Computed values

C7H8N2S (space group P21/c, monoclinic) | r2SCAN+rVV10 | mean atomic volume 9.4 Å³ per atom
MgCuGe (space group I4/mmm) | r²SCAN | colour parameter L* 75 | CIELAB a* 2 | b* (CIELAB color) 5 | CIE 1976 a,b chroma 6
GaOBr (gallium oxybromide) (space group Pca21, orthorhombic) | r2SCAN+rVV10 shifted to the HSE06 gap | refractive index in the long-wavelength limit 1.81 | electronic dielectric constant 3.28 | refractive index at a wavelength of 589 nm 1.85 | birefringence Δn at long wavelengths 0.181 | birefringence (λ = 589 nm) 0.198 | V_d 29
Y2Pt6CuB (space group R-3m) | r²SCAN | ΔH_f -0.87 eV/atom
Pb5Ge3O11 (lead germanate) (space group P-6, hexagonal) | r²SCAN | Ge 4p orbital occupancy per atom 1.0 | VBM-referenced center of mass of the occupied Ge 4p partial DOS -4.64 eV | O 2p orbital occupancy per atom 5.0 | VBM-referenced center of mass of the occupied O 2p partial DOS -3.06 eV
Zr3Ti3Ge2Si (space group P-62m, hexagonal) | r²SCAN | bare Drude plasma energy 2.42 eV | minimum Drude plasma frequency over polarization directions 1.82 eV | lowest-energy plasmon 17.73 eV | −ε_1/ε_2 at 633 nm 0.17 | percentage of solar radiation absorbed by an opaque slab 46 % | T_lum (film thickness 10 nm) 30 %
La5ON4 (space group Immm, orthorhombic) | r²SCAN | lanthanum 5d density of states at the Fermi energy per eV per lanthanum atom 0.29 | lanthanum 4f density of states at the Fermi energy per eV per lanthanum atom 0.033 | oxygen 2p density of states at the Fermi energy per eV per oxygen atom 0.017 | nitrogen 2p density of states at the Fermi energy per eV per nitrogen atom 0.038
TiCoRuZn (space group P4mm) | r²SCAN | g(E_F) 0.53 per eV per atom
Ba2AcSbO6 (space group R-3, rhombohedral) | r2SCAN with spin–orbit coupling | valence-band spin splitting 0.00 meV | valence-band spin-splitting coefficient α 0.00 eV Å | conduction-band spin splitting 0.00 meV | CB spin-splitting coefficient α 0.00 eV Å
Mo3PdN (space group Pm-3m, cubic) | r²SCAN | ε_2 at 3 eV excluding the intraband (Drude) term 15 | ε_2 at 5 eV excluding the intraband (Drude) term 9.5
Ge2Ta2O7 (space group Cmc21, orthorhombic) | r²SCAN | mean Bader charge on germanium atoms 1.40 e | mean Bader charge on tantalum atoms 3.02 e | mean Bader charge on oxygen atoms -1.26 e
Ca2ScIn3 (space group Cmmm) | r²SCAN | width of the hyperbolic region 0.00 eV | average imaginary part of the interband relative permittivity (800–2500 nm) 23